DFT results

| formula | space group | functional | average of the 14 shortest interatomic distances from the Ga site [angstrom] |
|---|---|---|---|
| Sc8Au6InGa | C2/m | r2SCAN | 3.114 |
| Mg4Ag2Au4InGa | P2/m, monoclinic | r2SCAN | 3.020 |